DFT results

At the DD-PBE0 level, an O vacancy capturing one H in amorphous Ga-Zn-O (Ga:Zn = 1:2) (mean across sites, E_F at CBM, reservoirs ½O2 and ½H2) (remark: a learned potential made the glass; not checked against measurements) shows an E_form, charge state +1 of 4.08 eV.

According to HISS, the F_O defect in amorphous InGaZnO4 (at an O site originally bonded to Ga at 1.93 Å, Zn at 1.95 Å, Ga at 1.97 Å, Fermi level at the conduction band minimum, against ½F2 and ½O2) (remark: a learned potential made the glass; not checked against measurements; one site in one model) has an E_form, charge state +1 of -1.47 eV.

According to HSE06 (relaxed in HSE06), one F atom replacing one O atom in amorphous In-Ga-Zn oxide (In:Ga:Zn atomic ratio 5:1:3) (at an O site originally bonded to In at 2.07 Å, Zn at 2.15 Å, In at 2.23 Å, In at 2.34 Å, Fermi level at the conduction band minimum, against ½F2 and ½O2) (remark: a learned potential made the glass; not checked against measurements; one site in one model; may include the glass's own relaxation; includes a lasting rearrangement of the glass) has an E_form, charge state -1 of 0.26 eV.

According to r2SCAN+rVV10//rev-vdW-DF2, CH2CHCH adsorbed on Si-terminated tetragonal WSi2(112) (remark: the same calculation in rev-vdW-DF2 missed its lab check) has a formation energy relative to CH4(g) and H2(g) of 2.47 eV.

According to RPBE//rev-vdW-DF2, CHC(C)O on the (211) surface of rhodium (remark: the same calculation in rev-vdW-DF2 missed its lab check) has an E_f [CH4(g)/H2O(g)/H2(g) reference] of 4.61 eV.

At the RPBE//rev-vdW-DF2 level, Si2 adspecies on the Si termination of CoSi2(111) (remark: the same calculation in rev-vdW-DF2 missed its lab check) shows a formation energy relative to SiH4(g) and H2(g) of 0.17 eV.

According to optB88-vdW//rev-vdW-DF2, adsorbed Rh(CO)2 on Al/Rh-terminated RhAl(110) (remark: the same calculation in rev-vdW-DF2 missed its lab check) has an energy of formation from Rh(s), CH4(g), H2O(g) and H2(g) of 2.07 eV.

According to HSE06, interstitial F in amorphous In-Ga-Zn oxide (In:Ga:Zn = 2:1:2) (at a site where it rests at charge -1 as a fluoride ion, with F bonded to Zn at 2.06 Å, In at 2.10 Å, Zn at 2.14 Å, Fermi level at the conduction band minimum, against ½F2) (remark: a learned potential made the glass; not checked against measurements; one site in one model; includes a lasting rearrangement of the glass) has an E_form, charge state -1 of -2.82 eV.

According to RPBE//rev-vdW-DF2, Ti(HF)(NH)F adsorbed on N/Ti-terminated TiN(100) (remark: the same calculation in rev-vdW-DF2 missed its lab check; some starts fell apart, so it may be short-lived) has an energy of formation from Ti(s), HF(g), NH3(g) and H2(g) of -1.85 eV.

According to r2SCAN+rVV10//rev-vdW-DF2, Ti(CH3CH(CH2)CH3)(CH3)Cl2 adsorbed on Al-terminated γ-TiAl(110) (remark: the same calculation in rev-vdW-DF2 missed its lab check; the slab's lower magnetic state isn't used) has an energy of formation from Ti(s), CH4(g), HCl(g) and H2(g) of -1.44 eV.

According to HISS, one added water molecule (whole or as two hydroxyls) in amorphous In-Zn oxide (In:Zn = 1:1) (mean over sites beside voids, Fermi level at the conduction band minimum, against water vapour) (remark: a learned potential made the glass; not checked against measurements, and a related check on crystals missed; without dispersion) has a formation energy (charge 0, as two hydroxyls) of -1.10 eV and a formation energy (charge 0, as a whole molecule) of -0.35 eV.

At the r2SCAN+rVV10//rev-vdW-DF2 level, SiH2OC(CH3)(CHC(CH3)(O)) on the (0001) surface of ruthenium (remark: the same calculation in rev-vdW-DF2 missed its lab check) shows a formation energy w.r.t. CH4(g) + H2O(g) + SiH4(g) + H2(g) of 1.55 eV.

At the HISS level, interstitial Cl in amorphous Ga-Zn oxide (Ga:Zn = 5:1) (at a site where it rests at charge -1 as a chloride ion, with Cl bonded to Ga at 2.34 Å, Ga at 2.42 Å, Fermi level at the conduction band minimum, against ½Cl2) (remark: a learned potential made the glass; not checked against measurements; one site in one model) shows an E_form, charge state -1 of -1.56 eV.

According to r2SCAN+rVV10//rev-vdW-DF2, Ru(CH3C(O)CC(CH3)O)(acac)2 adsorbed on Al-terminated RuAl(100) (acac: acetylacetonate) (remark: the same calculation in rev-vdW-DF2 missed its lab check; close to its periodic image, so may depend on the cell's size) has an energy of formation from Ru(s), CH4(g), H2O(g) and H2(g) of 13.28 eV.

According to optB88-vdW//rev-vdW-DF2, CH2CHCH2 on the (321) surface of molybdenum (remark: the same calculation in rev-vdW-DF2 missed its lab check) has a formation energy relative to CH4(g) and H2(g) of 1.06 eV.

According to r2SCAN, F on O's site in amorphous In-Ga-Zn oxide (In:Ga:Zn = 4:2:3) (at an O site originally bonded to Ga at 1.85 Å, In at 2.09 Å, In at 2.14 Å, Fermi level at the conduction band minimum, against ½F2 and ½O2) (remark: a learned potential made the glass; not checked against measurements; one site in one model; in a larger cell the conduction band may take its electrons) has an E_form, charge state -1 of 0.45 eV.

According to r2SCAN+rVV10//rev-vdW-DF2, SiCl2CH3 on the (110) surface of tungsten (remark: the same calculation in rev-vdW-DF2 missed its lab check) has a formation energy w.r.t. CH4(g) + SiH4(g) + HCl(g) + H2(g) of -3.72 eV.

According to DD-PBE0, N on O's site in amorphous In-Zn oxide (In:Zn = 1:5) (at an O site originally bonded to Zn at 2.02 Å, Zn at 2.04 Å, Zn at 2.05 Å, In at 2.30 Å, Fermi level at the conduction band minimum, against ½N2 and ½O2) (remark: a learned potential made the glass; not checked against measurements, and a related check on crystals missed; a single hole may be bound too weakly; one site in one model) has an E_form, charge state 0 of 4.64 eV.

At the RPBE//rev-vdW-DF2 level, PH2 adsorbed on Co/Si-terminated CoSi(100) (remark: the same calculation in rev-vdW-DF2 missed its lab check) shows a formation energy relative to PH3(g) and H2(g) of -0.76 eV.

At the rev-vdW-DF2 level, MoON/β-Mo2N(001) (mixed Mo/N termination) (remark: this method missed its lab check) shows an energy of formation from Mo(s), NH3(g), H2O(g) and H2(g) of -0.38 eV.

At the DD-PBE0 level, F interstitial in amorphous In-Ga-Zn-O (In:Ga:Zn = 1:3:6) (site where it relaxes to a fluoride ion in the -1 charge state, d(F–Zn) = 2.06, 2.10, 2.23 Å, E_F = E_C, μ_F = ½E(F2)) (remark: a learned potential made the glass; not checked against measurements; one site in one model) shows an E_form, charge state -1 of -4.14 eV.

At the HSE06 (relaxed in HSE06) level, molecular O2 trapped interstitially in an amorphous In/Ga/Zn oxide, In:Ga:Zn = 2:1:1 (at a site beside a void where it rests at charge 0 as a triplet O2 molecule, with O bonded to In at 2.54 Å, In at 2.57 Å, and O bonded to no metal, Fermi level at the conduction band minimum, against O2 gas) (remark: a learned potential made the glass; not checked against measurements, and a related check on crystals missed; without dispersion; one site in one model) shows an E_form, charge state 0 of 1.73 eV and an E_form, charge state -1 of 0.76 eV.

At the HSE06 (relaxed in HSE06) level, one N atom replacing one O atom in amorphous In-Ga oxide (In:Ga atomic ratio 3:1) (parent site O, CN = 3: Ga 1.82 Å, In 2.23 Å, In 2.24 Å, Fermi level: CBM, references: ½N2, ½O2) (remark: a learned potential made the glass; not checked against measurements, and a related check on crystals missed; one site in one model) shows an E_form, charge state +1 of 4.90 eV, an E_form, charge state 0 of 4.47 eV and an E_form, charge state -1 of 3.89 eV.

According to HISS, the V_O-2H complex in a-InGaZnO with In:Ga:Zn = 2:1:3 (mean across sites, E_F at CBM, reservoirs ½O2 and ½H2) (remark: a learned potential made the glass; not checked against measurements) has an E_form, charge state +2 of 3.13 eV and an E_form, charge state 0 of 3.91 eV.